## CH2CHCCH adsorbate on the Si/Ti-terminated Ti5Si3(0001) facet
r2SCAN+rVV10//rev-vdW-DF2 results
remark: the same calculation in rev-vdW-DF2 missed its lab check on binding energies; run without spin, with rev-vdW-DF2's change with spin added; the program warned about an electronic state
harmonic ΔG_ads at 200 °C, 10 Pa: -3.49 eV
harmonic ΔG_ads at 300 °C, 10 Pa: -3.19 eV
harmonic ΔG_ads at 400 °C, 10 Pa: -2.89 eV

## adsorbed CH3NH2 on Al-terminated NiAl(100)
optB88-vdW//rev-vdW-DF2 results
remark: the same calculation in rev-vdW-DF2 missed its lab check on binding energies
harmonic ΔG_ads at 200 °C, 10 Pa: -0.22 eV
harmonic ΔG_ads at 300 °C, 10 Pa: 0.02 eV
harmonic ΔG_ads at 400 °C, 10 Pa: 0.27 eV

## CH4 adsorbed on Al/Cu-terminated θ-CuAl2(101)
optB88-vdW//rev-vdW-DF2 results
remark: the same calculation in rev-vdW-DF2 missed its lab check on binding energies
harmonic ΔG_ads at 200 °C, 10 Pa: 0.62 eV
harmonic ΔG_ads at 300 °C, 10 Pa: 0.77 eV
harmonic ΔG_ads at 400 °C, 10 Pa: 0.91 eV

## SiCl3CH3 adsorbed on Mo/Si-terminated tetragonal MoSi2(110)
rev-vdW-DF2 results
remark: this method missed its lab check on binding energies
harmonic ΔG_ads at 200 °C, 10 Pa: -0.43 eV
harmonic ΔG_ads at 300 °C, 10 Pa: -0.17 eV
harmonic ΔG_ads at 400 °C, 10 Pa: 0.08 eV

## CHCCCH adsorbed on Rh(100)
rev-vdW-DF2 results
remark: this method missed its lab check on binding energies
harmonic ΔG_ads at 200 °C, 10 Pa: -3.70 eV
harmonic ΔG_ads at 300 °C, 10 Pa: -3.41 eV
harmonic ΔG_ads at 400 °C, 10 Pa: -3.13 eV

## adsorbed cyclo[CH(CH3)CH2CH2CH2CH2] on Al-terminated ZrAl3(110) in the D0₂₃ structure
optB88-vdW//rev-vdW-DF2 results
remark: the same calculation in rev-vdW-DF2 missed its lab check on binding energies
harmonic ΔG_ads at 200 °C, 10 Pa: 0.59 eV
harmonic ΔG_ads at 300 °C, 10 Pa: 0.83 eV
harmonic ΔG_ads at 400 °C, 10 Pa: 1.06 eV

## O2 adsorbate on the Al/Ru-terminated RuAl(110) facet
r2SCAN+rVV10//rev-vdW-DF2 results
remark: the same calculation in rev-vdW-DF2 missed its lab check on binding energies; some starts fell apart, so it may be short-lived; the slab's lower magnetic state isn't used
harmonic ΔG_ads at 200 °C, 10 Pa: -0.97 eV
harmonic ΔG_ads at 300 °C, 10 Pa: -0.72 eV
harmonic ΔG_ads at 400 °C, 10 Pa: -0.48 eV

## CH3I adsorbed on Si-terminated HfSi(210) (axes b < c < a)
r2SCAN+rVV10//rev-vdW-DF2 results
remark: the same calculation in rev-vdW-DF2 missed its lab check on binding energies
harmonic ΔG_ads at 200 °C, 10 Pa: 0.09 eV
harmonic ΔG_ads at 300 °C, 10 Pa: 0.31 eV
harmonic ΔG_ads at 400 °C, 10 Pa: 0.53 eV

## adsorbed SiCl3CH2CHCH2 on Ni–Si-terminated NiSi(010) (lattice constants ordered b < a < c)
r2SCAN+rVV10//rev-vdW-DF2 results
remark: the same calculation in rev-vdW-DF2 missed its lab check on binding energies
harmonic ΔG_ads at 200 °C, 10 Pa: -0.97 eV
harmonic ΔG_ads at 300 °C, 10 Pa: -0.65 eV
harmonic ΔG_ads at 400 °C, 10 Pa: -0.34 eV

## Al(Me-amd)Cl2 adsorption on the Al/Ir-terminated (110) surface of IrAl, Me-amd: N,N'-dimethylacetamidinate
rev-vdW-DF2 results
remark: this method missed its lab check on binding energies
harmonic ΔG_ads at 300 °C, 10 Pa: -0.11 eV
harmonic ΔG_ads at 400 °C, 10 Pa: 0.23 eV

## C2H4 on the (100) surface of iridium
r2SCAN+rVV10//rev-vdW-DF2 results
remark: the same calculation in rev-vdW-DF2 missed its lab check on binding energies
harmonic ΔG_ads at 200 °C, 10 Pa: -0.70 eV
harmonic ΔG_ads at 300 °C, 10 Pa: -0.45 eV
harmonic ΔG_ads at 400 °C, 10 Pa: -0.20 eV

## CH3CH(CH3)NH2 on η2-CuAl(001), Al/Cu termination, axes chosen so that b < c < a
rev-vdW-DF2 results
remark: this method missed its lab check on binding energies
harmonic ΔG_ads at 200 °C, 10 Pa: -0.13 eV
harmonic ΔG_ads at 300 °C, 10 Pa: 0.13 eV
harmonic ΔG_ads at 400 °C, 10 Pa: 0.38 eV

## Mo(CO)6 adsorbed on Si-terminated Mo5Si3(110)
rev-vdW-DF2 results
remark: this method missed its lab check on binding energies
harmonic ΔG_ads at 200 °C, 10 Pa: 0.88 eV
harmonic ΔG_ads at 300 °C, 10 Pa: 1.13 eV
harmonic ΔG_ads at 400 °C, 10 Pa: 1.37 eV

## ZrCpCl3 adsorbed on Si-terminated ZrSi2(021) (axes c < a < b)
r2SCAN+rVV10//rev-vdW-DF2 results
remark: the same calculation in rev-vdW-DF2 missed its lab check on binding energies
harmonic ΔG_ads at 200 °C, 10 Pa: -0.10 eV
harmonic ΔG_ads at 300 °C, 10 Pa: 0.18 eV
harmonic ΔG_ads at 400 °C, 10 Pa: 0.47 eV

## Al(N,N'-dimethylacetamidinate)Cl2 on Al-terminated Ni2Al3(10-11), Me-amd: N,N'-dimethylacetamidinate
rev-vdW-DF2 results
remark: this method missed its lab check on binding energies
harmonic ΔG_ads at 200 °C, 10 Pa: -1.00 eV
harmonic ΔG_ads at 300 °C, 10 Pa: -0.64 eV
harmonic ΔG_ads at 400 °C, 10 Pa: -0.29 eV

## CH2CHNH2 adsorbate on the Co/Si-terminated CoSi2(110) facet
r2SCAN+rVV10//rev-vdW-DF2 results
remark: the same calculation in rev-vdW-DF2 missed its lab check on binding energies
harmonic ΔG_ads at 200 °C, 10 Pa: -0.38 eV
harmonic ΔG_ads at 300 °C, 10 Pa: -0.09 eV
harmonic ΔG_ads at 400 °C, 10 Pa: 0.20 eV

## Ti(N(CH3)2)2Cl2 adsorbed on Si-terminated C49-TiSi2(021) (axes a < c < b)
r2SCAN+rVV10//rev-vdW-DF2 results
remark: the same calculation in rev-vdW-DF2 missed its lab check on binding energies; some starts fell apart, so it may be short-lived
harmonic ΔG_ads at 200 °C, 10 Pa: -0.18 eV
harmonic ΔG_ads at 300 °C, 10 Pa: 0.16 eV
harmonic ΔG_ads at 400 °C, 10 Pa: 0.50 eV